| crystal | method | minimum bond length from adsorbed-species aluminum to surface copper [Å] | shortest bond from adsorbate Al to surface Al [Å] | minimum bond length from adsorbed-species hydrogen to surface aluminum [Å] | maximum Al-C bond length within the adsorbate [Å] | d(Al–H) in the adsorbate [Å] |
|---|---|---|---|---|---|---|
| AlH(CH$_3$)$_2$ adsorbed on Al/Cu-terminated θ-CuAl$_2$ (101) slab | rev-vdW-DF2 | 2.51 | 2.75 | 1.70 | 1.98 | 1.88 |